DFT results

The (010) facet of TiW3 in #71 (6.6 Å slab) was studied in HSEsol, where its electronic density of states near the Fermi level (within about 0.2 eV) equals 0.834 states/eV per atom.